Calculated properties

compound; case; functional; remark; result
gas-phase reaction [IrCl(cod)]2 → 2 IrCl(cod); cod: 1,5-cyclooctadiene; ωB97M(2)//PBE0-D3(BJ); not checked against measurements; Δ_dissH(298 K) 290.0 kJ/mol
AlH(CH3)2* → AlH(CH3)* + CH3* on Al-terminated θ-CuAl2(001) with 6.8 preadsorbed I atoms per nm²; simulation cell of 1.46 nm² in the surface plane; optB88-vdW//rev-vdW-DF2; "the same calculation in rev-vdW-DF2 missed its lab check on clean surfaces' barriers; the surface itself rearranges"; "E_TS − E(separately adsorbed products) 1.05 eV; E_TS relative to the gas-phase reactant -0.19 eV"
the reaction Sc(Me-amd)3* → Sc(CH3NC(CH3)NCH2)(Me-amd)2* + H* on Al/Sc-terminated Al3Sc(111) precovered with 15.3 Al per nm²; 2.03 nm² cell, Me-amd: N,N'-dimethylacetamidinate; r2SCAN+rVV10//rev-vdW-DF2; "the same calculation in rev-vdW-DF2 missed its lab check on clean surfaces' barriers; the surface itself rearranges; the layer rearranges into a higher form than its reference, and a lower one may exist; it binds differently on the clean surface"; transition-state destabilisation relative to the clean surface, both energies referenced to the gas (positive = less stable) 0.51 eV
clean GaAs(110); reaction Mg (adatom) + Ga (top layer) → Mg (top layer) + Ga (adatom) (incorporation of an adatom), 1.35 nm² cell; r2SCAN+rVV10; -; "bond length averaged over the Mg adatom's bonds to the host lattice 2.90 Å; ⟨r⟩ of the Mg–host bonds with Mg embedded in the topmost layer 2.58 Å"